Pd3B(001) [Pnma]/BeTe(110) [F-43m] was studied in r2SCAN+rVV10 (remark: this method failed a lab check: work of separation), where its work of interfacial separation equals 1.46 J/m2.
Within r2SCAN+rVV10, WSe2(0001) [P63/mmc]/SrY2O4(100) [Pnma] is found to have a work of interfacial separation of 0.382 J/m2, a d_min (film–substrate) of 3.26 angstrom and an interface dipole Δ of 0.334 eV.
Zr2Se in P63/mmc, No. 194 was studied in r²SCAN, where its first-stage gravimetric Mg uptake capacity equals 9.3 %.
a MoTeS/MoxW1−xS2 (x = 0.25) van der Waals heterostructure was studied in r2SCAN+rVV10, where its binding energy per unit area equals 17.9 meV/Å^2, its vdW gap width equals 3.36 angstrom and its interface dipole Δ equals 0.0686 eV.
Within r2SCAN+rVV10, TaNi3(001) [Pmmn]/Ge2Sb2Te5(0001) [P-3m1] (remark: this method failed a lab check: work of separation) is found to have a work of interfacial separation of 1.79 J/m2.
LaRu2(110) [Fd-3m]/Bi2S3(100) [Pnma] was studied in r2SCAN+rVV10 (remark: this method failed a lab check: work of separation), where its work of interfacial separation equals 2.17 J/m2.
Within r2SCAN with HSE06 band edges, Mo/CdS(10-10) (remark: this method failed a lab check: a barrier's change between two contacts on one III–V crystal; this method failed a lab check: a barrier's change between two nitrides or other such compounds on Si or Ge) is found to have an Ec − EF at the interface of 0.0265 eV and an EF − Ev at the interface of 2.14 eV.
SnO(001) [P4/nmm]/BaZrO3(100) [Pm-3m] was studied in r2SCAN+rVV10 with HSE06 band edges, where its barrier height for holes going from SnO to BaZrO3 equals 2.10 eV and its barrier height for electrons going from BaZrO3 to SnO equals -2.33 eV.
Within r2SCAN+rVV10 with HSE06 band edges, the Hf5Te4(110) [I4/m]/InSe(0001) [P-6m2] interface (remark: this method failed a lab check: a barrier's change between two metals on one substrate) is found to have an Ec − EF at the interface of -0.300 eV and an EF − Ev at the interface of 1.40 eV.
MgCN2(01-12) [R-3m]/GaTe(20-1) [C2/m] was studied in r2SCAN+rVV10, where its work of interfacial separation equals 0.237 J/m2, its d_min (film–substrate) equals 3.20 angstrom and its interface dipole Δ equals 0.0900 eV.
Within r2SCAN+rVV10 with HSE06 band edges, the PtSe2(0001) [P-3m1]/InVO4(010) [Cmcm] interface (remark: this method failed a lab check: a barrier's change between two metals on one substrate) is found to have an Ec − EF at the interface of 0.445 eV and an EF − Ev at the interface of 4.20 eV.
the ScB12(110) [Fm-3m]/BiI3(01-12) [R-3] interface was studied in r2SCAN+rVV10 with HSE06 band edges (remark: this method failed a lab check: a barrier's change between two metals on one substrate), where its Ec − EF at the interface equals 0.767 eV and its EF − Ev at the interface equals 1.23 eV.
Co2MnSi(110) [Fm-3m]/ZnSnP2(110) [I-42d] was studied in r2SCAN+rVV10, where its d_min (film–substrate) equals 2.17 angstrom and its interface dipole Δ equals 0.359 eV.
Pnma Ni2Si(100) on C2/c BiVO4(010) was studied in r2SCAN+rVV10, where its d_min (film–substrate) equals 1.85 angstrom and its interface dipole Δ equals -0.578 eV.
Within r2SCAN+rVV10 with HSE06 band edges, Im-3m Na(110) on Pnma GdGaO3(100) (remark: this method failed a lab check: a barrier's change between two metals on one substrate; 4f levels left out) is found to have an Ec − EF at the interface of 1.69 eV and an EF − Ev at the interface of 4.13 eV.
La(111) on TaC(001) (rock salt structure) was studied in r2SCAN+rVV10, where its work of separation (WoS) equals 2.57 J/m2, its adhesion work (no more than twice the surface energy of the metal) equals 1.70 J/m2, its θc equals 0 degrees and its interfacial spacing d equals 2.50 angstrom.
BN(0001) [P63/mmc]/B2O3(01-11) [P3121] was studied in r2SCAN+rVV10 with HSE06 band edges, where its barrier height for holes going from BN to B2O3 equals 2.77 eV and its barrier height for electrons going from B2O3 to BN equals -0.223 eV.
MoTe2(0001) [P63/mmc]/Be2C(111) [Fm-3m] was studied in r2SCAN+rVV10, where its work of interfacial separation equals 0.410 J/m2, its d_min (film–substrate) equals 3.18 angstrom and its interface dipole Δ equals 0.596 eV.
the CoAl(110)–LaAlO3(10−14) interface was studied in r2SCAN+rVV10, where its interfacial spacing d equals 2.27 angstrom.
P63/m Nb3S4(10-10) on Im-3m W(100) was studied in r2SCAN+rVV10, where its work of interfacial separation equals 2.79 J/m2, its d_min (film–substrate) equals 2.36 angstrom and its CPD equals -0.801 eV.
the CoPt(100) [P4/mmm]/CeO2(110) [Fm-3m] interface was studied in r2SCAN+rVV10 with HSE06 band edges (remark: this method failed a lab check: a barrier's change between two metals on one substrate), where its Ec − EF at the interface equals 0.765 eV and its EF − Ev at the interface equals 2.71 eV.
MoTe2(0001) [P63/mmc]/BN(0001) [P63/mmc] was studied in r2SCAN+rVV10, where its work of interfacial separation equals 0.352 J/m2, its d_min (film–substrate) equals 3.63 angstrom and its interface dipole Δ equals 0.263 eV.
GaAs(100) [F-43m]/HoN(100) [Fm-3m] was studied in r2SCAN+rVV10, where its work of interfacial separation equals 1.21 J/m2, its d_min (film–substrate) equals 1.98 angstrom and its interface dipole Δ equals 1.68 eV.
Within r2SCAN+rVV10, KLaS2(0001) [R-3m]/Si(111) [Fd-3m], lattice match 2 is found to have a d_min (film–substrate) of 3.26 angstrom.